Calculated properties

Formula; System; Theory; Remark; Solute segregation energy at the fracture surface, lowest-energy site of both surfaces, relative to an interstitial site in bulk W (negative means attraction to the surface) [eV]
B segregated at the Σ9 (221)[1-10] symmetric tilt grain boundary in bcc W; area per solute atom of 0.90 nm²; r2SCAN; not checked against measurements; -2.86